Computed values

* amorphous-phase InGaZnO4, In atom (bonded to 5 O at 2.08 to 2.31 Å), quenched structure 7, no defects: r2SCAN with semicore states (remark: such values missed their lab check, which had only other elements; a learned potential made the glass) ¹¹⁵In quadrupolar coupling constant C_Q 197 MHz